{"compound": "Nb4InB2S", "space_group": "P-6m2", "method": "r2SCAN meta-GGA", "Re(ε) at 633 nm": 7.2, "imaginary permittivity ε″ at 633 nm": 19}